1T-TaS2 was studied in rVV10, where its lowest ω_opt(Γ) (< 0 if imaginary) equals 206.0 1/cm.

RbIn4I5 (I4/m, #87) (+2.25% biaxial strain in the (001) plane) was studied in GGA-PBEsol, where its lowest ω_opt(Γ) (< 0 if imaginary) equals 23.49 1/cm.

SrInFeF6 (P3m1) (on the lattice of BaInFeF6) was studied in SevenNet-0 (machine-learned potential), where its lowest ω_opt(Γ) (< 0 if imaginary) equals -111.4 1/cm.

alpha-GeTe (R3m, #160) (+2.25% shear strain between [0001] and [1-100]) was studied in optB88-vdW, where its lowest ω_opt(Γ) (< 0 if imaginary) equals 95.37 1/cm.